## a free-standing (111) film of 2 cation layers cut from monoclinic (P21/c) Hf0.5Zr0.5O2, Hf and Zr in alternate planes, bare
r²SCAN+rVV10 results
remark: not checked against measurements
average bond length of 2-fold coordinated surface O: 2.00 Å
mean Bader charge of 2-coordinate oxygen at the surface: -1.27 e
average bond length of 3-fold coordinated surface O: 2.14 Å
mean Bader charge of 3-coordinate oxygen at the surface: -1.33 e
average bond length of 4-fold coordinated surface O: 2.21 Å
mean Bader charge of 4-coordinate oxygen at the surface: -1.33 e